Compound  Space group  Theory  Theoretical density [g cm⁻³]  Decomposition energy ΔE$_{d}$ (compound minus competing phases) [meV atom⁻¹]  Cohesive energy [eV atom⁻¹]
CsTlSe  P6$_{3}$mc  r2SCAN  5.66  57  2.64